Computed values

Within HSE06, cubic CrIr2Sn in No. 225 is found to have a computed band gap of 0.00 eV.
Within RS-DDH, monoclinic GaSCl in No. 11 is found to have a computed band gap of 4.85 eV.
Within r²SCAN-L, Ca2MoAgO6 in C2/m is found to have a computed band gap of 0.00 eV.
anticotunnite Mg2Si (at 8 GPa) was studied in r2SCAN, where its computed band gap equals 0.00 eV. As measured, Mg2Si (antifluorite, Fm-3m) at ambient pressure has a band gap of 0.77 eV (0 K).
hexagonal Nb3GeO6 in No. 182 (on the lattice of Nb3SnO6) was studied in r2SCAN, where its computed band gap equals 0.00 eV.
monoclinic Bi2GaS4Cl in No. 12 (at 1.5 GPa) was studied in HSE06, where its computed band gap equals 2.27 eV.
Within DD-RSH-CAM, Sc2Si4O11 in P-1 (at 3 GPa) is found to have a computed band gap of 8.57 eV.
Within HSE06, MgCdRh8Zn4Si2 in I4/mmm is found to have a computed band gap of 0.00 eV.
Within r²SCAN+rVV10, RaSrCaFeSe6 in F-43m is found to have a computed band gap of 0.00 eV.
Within PBEsol, Pt6Cu8SnPb in P-1 (-1.5% biaxial strain in the (001) plane) is found to have a computed band gap of 0.00 eV.
Within RS-DDH, Li2Ba7Pb2P12O40 in P-1 is found to have a computed band gap of 7.56 eV.
Within r2SCAN, trigonal In4Al2NAs5 in No. 156 (at 4.5 GPa) is found to have a computed band gap of 0.00 eV.
monoclinic Zn3Pb5Se4Te4 in No. 8 (on the lattice of Zn3Hg5Se4Te4) was studied in HSE12, where its computed band gap equals 1.04 eV.
Within HSE06+SOC, NdSH in P4/nmm is found to have a computed band gap of 0.24 eV.
tetragonal Mg2Hg2ZnSe5 in No. 119 was studied in HSE06, where its computed band gap equals 1.33 eV.
rhombohedral VTa3C3Si in No. 160 was studied in HSE06, where its computed band gap equals 0.00 eV.